SrSnSe2 (R-3m) | r²SCAN | harmonic mean of the directional hole effective masses: 0.336 mₑ
ordered Mg1.25Cd0.75C (P-43m, #215) | r²SCAN | harmonic mean of the directional hole effective masses: 0.501 mₑ | frequency of the highest optical mode at Γ in the computed cell: 476.2 cm-1
BiLa6AsO12 (R-3, #148) | PBEsol (remark: doubtful) | harmonic mean of the directional hole effective masses: 4.420 mₑ
ordered YInSe0.5S2.5 (Cm, #8) | r2SCAN+D3(BJ) | harmonic mean of the directional hole effective masses: 0.841 mₑ | frequency of the highest optical mode at Γ in the computed cell: 372.1 cm-1 | energy relative to the composition-weighted average of YInSe3 and YInS3 in their P3m1 forms: 15.66 meV atom⁻¹
Rb3TaSeTe3 (R3m) | PBEsol | harmonic mean of the directional hole effective masses: 0.813 mₑ | c11: 16.10 GPa | c12: 9.96 GPa | c13: 8.97 GPa | c33: 23.97 GPa
Cd4Zn2SeS3Te2 (C2) | r²SCAN (remark: doubtful) | harmonic mean of the directional hole effective masses: 0.280 mₑ
barium palladium oxide BaPdO3 (P63mc, #186) | r²SCAN (remark: doubtful) | harmonic mean of the directional hole effective masses: 3.207 mₑ
rubidium sodium lithium hydride Rb2NaLi3H6 (C2, #5) | WC | harmonic mean of the directional hole effective masses: 0.603 mₑ